DFT results

amorphous HfO2 with 6.7 OH per nm², (cyclopentadienyl)tris(dimethylamido)zirconium adsorbed on a full inhibitor layer of aniline (bound by aniline + OH* → C6H6N* + H2O; 4.2 per nm²), 1.19 nm² cell | transition-state theory on HSE06-D3(BJ)//r2SCAN+rVV10 (remark: not checked against measurements; one patch of a glass that a learned potential made; with estimated vibrations) | activation energy for molecular desorption from the Arrhenius equation at 250 °C 0.68 eV | base-10 logarithm of the rate constant for desorption of the intact molecule in s⁻¹ at 150 °C 10.8 | base-10 logarithm of the rate constant for desorption of the intact molecule in s⁻¹ at 250 °C 12.4
a-SiO₂ (4.1 OH/nm²), reaction O-[C3H9Si]* + Ni(dmap)2 → O-Ni(dmap)* + [C3H9Si]dmap (Ni(dmap)2 = bis(1-dimethylamino-2-propoxo)nickel) at a full inhibitor layer of (dimethylamino)trimethylsilane (bound by SiMe3(NMe2) + H* → SiC3H9* + C2H7N; 2.8 per nm²), less one molecule per cell,, 1.45 nm² supercell | rev-vdW-DF2//r2SCAN+rVV10 (remark: not checked against measurements; its electronic state is in doubt; one patch of a glass that a learned potential made; the slab has a lower form) | final-state energy with products adsorbed, relative to reactants at infinite separation 1.77 eV
clean TiN(100), bis(ethylcyclopentadienyl)ruthenium adsorbed on a full inhibitor layer of butylsilane (bound by SiH3(nBu) → SiC4H11* + ½ H2; 5.6 per nm²), 1.78 nm² supercell | optB88-vdW//r2SCAN+rVV10 (remark: not checked against measurements) | E_ads of the molecule (negative = bound) -0.63 eV
bare W(110), bis(acetylacetonato)dioxomolybdenum adsorbed on a full inhibitor layer of bis(dimethylamino)dimethylsilane (bound by SiMe2(NMe2)2 → SiC4H12N* + C2H6N*; 1.3 per nm²), less one molecule per cell,, 1.48 nm² cell | r2SCAN+rVV10 | nearest-neighbor distance from the molecule's O to surface W 2.02 Å | nearest-neighbor distance from the molecule's Mo to surface W 2.66 Å | precursor Mo height above the top non-hydrogen atom of the undisturbed layer -1.4 Å | adsorbate net charge from Bader analysis -2.96 e
Ru(0001)-(2×2)-O (0.25 ML, hcp sites), reaction HfCp(NMe2)3 → C11H22HfN3* + H* (by C-H scission, on the surface's metal atoms; HfCp(NMe2)3 = (cyclopentadienyl)tris(dimethylamido)hafnium), 1.01 nm² surface unit cell, gas-phase pressure of 10 Pa | transition-state theory on rev-vdW-DF2//r2SCAN+rVV10 (remark: this method missed its lab check on sticking probabilities; crowded by its periodic images; with estimated vibrations) | log10 of the rate constant of the reverse reaction in s⁻¹ at 250 °C 10.7 | log10 of the reaction probability per surface collision at 250 °C 0.0